[LAK on r²SCAN+rVV10 geometries] 2H-MoS2 (P63/mmc) with P on 2.08% of the S sites (7.7×10²⁰ cm⁻³), bulk layered crystal, periodic array of neutral dopants, at the undoped r2SCAN+rVV10 lattice, no spin-orbit coupling (remark: not checked against measurements): ratio of free-hole concentration to dopant concentration = 1
[r²SCAN + harmonic transition-state theory] three-Ga-backed As dangling-bond trap near the HfO2-on-GaAs(110) interface, 1.2 Å into the GaAs from interface 2, the lower (110) face of GaAs against HfO2, total charge +1, reaction: As-H + H in a bond of the channel → bare As + H2 (remark: one path at one site in one model; the bonds that change differ from those named; the H2 is bound to the site; a lower spin state wasn't relaxed; only H's modes are counted, with one too many at the saddle; no tunnelling; not checked against measurements): factor by which the forward reaction is faster with hydrogen than with deuterium at 125 °C = 1.5, factor by which the forward reaction is faster with hydrogen than with deuterium at 400 °C = 1.2
[rev-vdW-DF2] reaction Si2* → 2 Si* on Si-terminated Mo3Si(110) (remark: this method missed its lab check): activation barrier relative to the adsorbed reactant = 0.44 eV
[harmonic transition-state theory on rev-vdW-DF2] reaction SiH4* + Cl* → SiH3* + HCl* on Si-terminated C54-TiSi2(111) precovered with 10.3 Cl per nm², in-plane cell area 1.36 nm² (remark: this method missed its lab check on clean surfaces' barriers; the surface itself rearranges; the layer rearranges into a lower form than its reference; the layer has a lower arrangement that the search missed; the layer rearranges into a higher form than its reference, and a lower one may exist; may include a further rebuilding of the surface; a lower path may have been missed; only an estimate, as no saddle converged): log₁₀(k_1/s⁻¹), forward step, per site with θ = 1 for each adsorbed reactant, T = 200 °C = -13.3, log₁₀(k_1/s⁻¹), forward step, per site with θ = 1 for each adsorbed reactant, T = 300 °C = -9.2, log₁₀(k_1/s⁻¹), forward step, per site with θ = 1 for each adsorbed reactant, T = 400 °C = -6.3
[PBEsol] rutile TiO2 with 2 Ce for Ti in 8 formula units, one quasi-random cell, stress-free, space group P1, the ideal rutile cell's axes a ≤ b, single domain at 0 K and fixed strain (remark: the same calculation in r2SCAN+rVV10 missed its lab check; the rutile cell is partly reconstructed; the cell is polar, so this may be a frozen ferroelectric's response; undoped rutile TiO2 comes out much too soft): large-signal permittivity along a over ±1 MV/cm = 71.4, field-induced polarization along a at 1 MV/cm (stiffer sense) = 6.02 μC/cm2, energy-storage density W at E = 1 MV/cm (E ∥ a, stiffer sense) = 2.97 J/cm³, ΔP_a at E = 1 MV/cm (softer polarity) = 6.44 μC/cm2, ESD at 1 MV/cm along a (softer bias polarity) = 3.25 J/cm³
[HSE06 on r²SCAN geometries] amorphous multicomponent oxide with In, Ga and Zn cations in a mole ratio of 10:1:1, O atom (bonded to 4 In; 3.94 Å from the defect) at interstitial H (charge -1; as H on metal; nearest metals In at 1.9 Å, In at 2.3 Å, In at 2.9 Å, Ga at 3.1 Å and Ga at 3.4 Å) (remark: such values missed their lab check; a learned potential made the glass; usually not the lowest form at this charge): oxygen-17 quadrupolar coupling C_Q = 1.58 MHz
[r²SCAN+rVV10] NEt3 adsorbed on TiN(111), with a full layer of NH in the places of the next N, molecularly adsorbed at 1.08 per nm² (remark: an idealized termination): q_ads (Bader, net) = 0.01 e, ΔΦ_ads = -0.23 eV
[scalar-relativistic r²SCAN] two-atom system of uncharged Ta and Au in free space, lowest-energy state found, with respect to the isolated atoms (remark: not checked against measurements): interaction energy ΔE_int at 0.45 Å = 7607.0 eV, interaction energy ΔE_int at 0.5 Å = 5344.1 eV, interaction energy ΔE_int at 0.6 Å = 2708.2 eV, interaction energy ΔE_int at 0.7 Å = 1485.2 eV, interaction energy ΔE_int at 0.8 Å = 850.6 eV, interaction energy ΔE_int at 0.9 Å = 502.0 eV